{"formula": "wurtzite BeO", "sg": "P63mc", "case": "interstitial H, charge -1", "xc": "r2SCAN meta-GGA", "d(H–Be) for the 3 closest Be atoms [Å]": 1.43, "H–Be stretching force constant for the 3 nearest Be neighbors [eV/Å²]": 3.9, "d(H–O) for the 3 closest O atoms [Å]": 2.01, "H–O stretching force constant for the 3 nearest O neighbors [eV/Å²]": 4.8, "H–O distance (4th to 6th nearest O atoms) [Å]": 2.03, "H–O stretching force constant for the 4th to 6th nearest O atoms [eV/Å²]": 5.6}